Computed values

ωB97M-V//ωB97X-D3(BJ) gives the gas-phase dissociative electron attachment e⁻ + TeMe(vinyl) → Te(vinyl)⁻ + CH3 (remark: not checked against measurements) a thermochemical threshold at 0 K of 0.31 eV.